{"compound": "a Ge dangling bond (backed by three Ge) near the interface of GeO2 on Ge(001) (model 2)", "system": "2.3 Å into the Ge from interface 1, Fermi level at the VBM of Ge, against H2 molecules", "method": "r²SCAN", "remark": "one site in one model; not checked against measurements", "formation energy relative to the H-passivated site (q = +1) [eV]": 1.24, "formation energy relative to the H-passivated site (q = 0) [eV]": 0.81, "formation energy relative to the H-passivated site (q = -1) [eV]": 0.61}
{"compound": "a Si dangling bond (backed by three N) near the interface of SiO2 on Si3N4 (model 2)", "system": "5.4 Å into the amorphous Si3N4 from interface 1, Fermi level at the VBM of amorphous Si3N4, against H2 molecules", "method": "HSE", "remark": "one site in one model; not checked against measurements", "formation energy relative to the H-passivated site (q = +1) [eV]": -0.41, "formation energy relative to the H-passivated site (q = 0) [eV]": 1.40}
{"compound": "O dangling bond (backed by one Si) near the interface of SiO2 on Si0.75Ge0.25(001) strained to Si", "system": "5.4 Å into the amorphous SiO2 from interface 1, Fermi level at the VBM of Si0.75Ge0.25, against H2 molecules", "method": "HISS", "remark": "one site in one model; not checked against measurements", "formation energy relative to the H-passivated site (q = -1) [eV]": 3.05}
{"compound": "a C dangling bond (backed by three Si) near the interface of SiO2 on 4H-SiC(11-20)", "system": "0.9 Å into the 4H-SiC from interface 2, Fermi level at the VBM of 4H-SiC, against H2 molecules", "method": "HISS", "remark": "one site in one model; not checked against measurements", "formation energy relative to the H-passivated site (q = +1) [eV]": 2.11, "formation energy relative to the H-passivated site (q = 0) [eV]": 2.07, "formation energy relative to the H-passivated site (q = -1) [eV]": 4.47}
{"compound": "a Si dangling bond (backed by three O) near the interface of SiO2 on Si(001) (model 3)", "system": "3.6 Å into the amorphous SiO2 from interface 2, Fermi level at the VBM of Si, against H2 molecules", "method": "r²SCAN", "remark": "one site in one model; a lower electronic state wasn't relaxed; not checked against measurements", "formation energy relative to the H-passivated site (q = -1) [eV]": 3.34}
{"compound": "•Si≡Si_2O centre near the interface of Si(001)/SiO2/Al:HfO2", "system": "0.5 Å into the Si from interface 4, the lower (001) face of Si against SiO2, Fermi level at the VBM of Si, against H2 molecules", "method": "r²SCAN", "remark": "one site in one model; not checked against measurements", "formation energy relative to the H-passivated site (q = +1) [eV]": 1.33, "formation energy relative to the H-passivated site (q = 0) [eV]": 1.33, "formation energy relative to the H-passivated site (q = -1) [eV]": 2.15}
{"compound": "O dangling bond backed by a single Al near the interface of amorphous Al2O3 deposited on monolayer WSe2", "system": "1.0 Å into the amorphous Al2O3 from interface 2, Fermi level at the VBM of monolayer WSe2, against H2 molecules", "method": "r²SCAN+rVV10", "remark": "one site in one model; a nearby site is lower; a lower state of another sort isn't counted; the defect moves or rebonds away from this site; not checked against measurements", "formation energy relative to the H-passivated site (q = -1) [eV]": 2.21}
{"compound": "interfacial Si dangling bond with two Si and one Ge neighbours at SiO2 on Si0.5Ge0.5(001) coherently strained to Si", "system": "0.8 Å into the Si0.5Ge0.5 from interface 2, Fermi level at the VBM of Si0.5Ge0.5, against H2 molecules", "method": "r²SCAN", "remark": "one site in one model; not checked against measurements", "formation energy relative to the H-passivated site (q = 0) [eV]": 1.06, "formation energy relative to the H-passivated site (q = -1) [eV]": 1.26}
{"compound": "Si4O5N2 on Si(001)", "system": "Si dangling bond (backed by three Si, a model of the Pb1 centre) near the interface, 1.1 Å from interface 2 into Si, Fermi energy at the Si VBM, chemical potential from H2 molecules", "method": "HISS", "remark": "one site in one model; not checked against measurements", "formation energy relative to the H-passivated site (q = +1) [eV]": 0.92, "formation energy relative to the H-passivated site (q = 0) [eV]": 1.14, "formation energy relative to the H-passivated site (q = -1) [eV]": 2.61}
{"compound": "Si2N2O on Si(001)", "system": "Si dangling bond (backed by three Si, a centre of the Pb family) near the interface, 0.9 Å into the Si from interface 1, Fermi level at the VBM of Si, against H2 molecules", "method": "HISS", "remark": "one site in one model; not checked against measurements", "formation energy relative to the H-passivated site (q = +1) [eV]": 0.86, "formation energy relative to the H-passivated site (q = 0) [eV]": 1.05, "formation energy relative to the H-passivated site (q = -1) [eV]": 2.45}
{"compound": "As• defect bonded to one each of Al, Ga and In near the Al2O3/In0.5Ga0.5As(001) (As-terminated) interface", "system": "1.1 Å into the In0.5Ga0.5As from interface 1, the upper As-terminated (001) face of In0.5Ga0.5As against Al2O3, Fermi level at the VBM of In0.5Ga0.5As, against H2 molecules", "method": "HISS", "remark": "one site in one model; not checked against measurements", "formation energy relative to the H-passivated site (q = +1) [eV]": -0.07, "formation energy relative to the H-passivated site (q = 0) [eV]": 0.61, "formation energy relative to the H-passivated site (q = -1) [eV]": 1.38}
{"compound": "a Ga dangling bond (backed by three As) near the interface of HfO2 on GaAs(110)", "system": "0.9 Å into the GaAs from interface 1, the upper (110) face of GaAs against HfO2, Fermi level at the VBM of GaAs, against H2 molecules", "method": "HISS", "remark": "one site in one model; not checked against measurements", "formation energy relative to the H-passivated site (q = +1) [eV]": -0.29, "formation energy relative to the H-passivated site (q = 0) [eV]": 0.93, "formation energy relative to the H-passivated site (q = -1) [eV]": 2.29}
{"compound": "O dangling bond backed by a single Hf near the interface of amorphous HfO2 deposited on monolayer MoS2", "system": "2.0 Å into the amorphous HfO2 from interface 1, Fermi level at the VBM of monolayer MoS2, against H2 molecules", "method": "HISS", "remark": "one site in one model; not checked against measurements", "formation energy relative to the H-passivated site (q = +1) [eV]": 2.04, "formation energy relative to the H-passivated site (q = 0) [eV]": 3.07, "formation energy relative to the H-passivated site (q = -1) [eV]": 4.07}
{"compound": "dangling bond of N3≡Ga• type near the Si3N4 interface with both polar faces of GaN", "system": "in GaN at a distance of 0.6 Å from its Ga-face (0001) interface with Si3N4 (no. 1), Fermi level at the top of the GaN valence band, taking molecular H2 as the reference", "method": "HISS", "remark": "one site in one model; not checked against measurements", "formation energy relative to the H-passivated site (q = +1) [eV]": -1.81, "formation energy relative to the H-passivated site (q = 0) [eV]": 1.31}
{"compound": "Si DB with three Si nearest neighbours near the interface of Si(001)/SiO2/ZrO2", "system": "0.6 Å into the Si from interface 1, the upper (001) face of Si against SiO2, Fermi level at the VBM of Si, against H2 molecules", "method": "HISS", "remark": "one site in one model; not checked against measurements", "formation energy relative to the H-passivated site (q = +1) [eV]": 1.17, "formation energy relative to the H-passivated site (q = 0) [eV]": 1.24, "formation energy relative to the H-passivated site (q = -1) [eV]": 2.40}
{"compound": "Ge dangling bond backed by two Si and one Ge near the interface of SiO2 on relaxed Si0.25Ge0.75(001)", "system": "1.4 Å into the Si0.25Ge0.75 from interface 1, Fermi level at the VBM of Si0.25Ge0.75, against H2 molecules", "method": "HSE", "remark": "one site in one model; not checked against measurements", "formation energy relative to the H-passivated site (q = +1) [eV]": 0.84, "formation energy relative to the H-passivated site (q = 0) [eV]": 0.79, "formation energy relative to the H-passivated site (q = -1) [eV]": 1.31}